First-principles data

Zr₆Cu₁₆Al₇ [Fm3̄m, cubic] / r²SCAN, with independent particles / imaginary refractive index k of the film at 365 nm: 2.16 / optical constant n of the film at a wavelength of 365 nm: 2.24
Mg₂ZnTe₃ [Cc, monoclinic], gap: own, wavelength: 589, thickness: 500 / an independent-particle absorption spectrum (r²SCAN, shifted to HSE06's gap) / calculated optical absorption edge minus bandgap: 0.04 eV / n at 589 nm: 2.59 / birefringence Δn at 589 nm: 0.012
Sc₂GeO₅ [C2/c, monoclinic] / HSE06 / phonon mean free path at 50% cumulative lattice thermal conductivity at 300 K (BTE, HSE06): 81.7 nm / mean lattice contribution to the thermal conductivity at 300 K with all elements monoisotopic (Boltzmann equation, HSE06): 9.92 W/mK / HSE06-BTE ratio of four-phonon to total scattering for heat-conducting modes at T = 300 K: 3.0 % / κ_L along the highest-κ_L direction (BTE, HSE06, 300 K): 10.73 W/mK
Ta5NbC6 [C2/m] / r2SCAN / density: 13.30 g/cm³ / decomposition energy (negative if stable): 5 meV/atom / cohesive energy per atom: 8.31 eV per atom / density of states at the Fermi energy: 0.28 per eV per atom